Formula & Space group & Theory & Threshold energy for direct absorption of 1 per micrometer [eV] & Calculated absorption onset energy minus bandgap [eV] & Threshold energy for direct absorption of 10 per micrometer [eV] & Direct optical absorption coefficient α at λ = 589 nm [per μm] & Ideal solar cell efficiency for a 0.5 μm thick absorber with direct absorption only [%] \\
\hline
C28H34CuN4O6 & P-1 & r²SCAN+rVV10 shifted to the HSE06 gap & 4.54 & 0.64 & 5.63 & 0.00 & 0.0 \\
Ca1 Cl4 K1 Tl1 & I4mm & r²SCAN+rVV10 shifted to the HSE06 gap & 5.44 & 0.01 & 5.69 & 0.00 & 0.0 \\
Mg1 Na2 O7 P2 & R32 & r²SCAN shifted to the HSE06 gap & 6.90 & 0.73 & 8.45 & 0.00 & 0.0 \\
F6 Na4 Pb1 & Cmcm & r²SCAN shifted to the HSE06 gap & 6.43 & 0.29 & 6.49 & 0.00 & 0.0 \\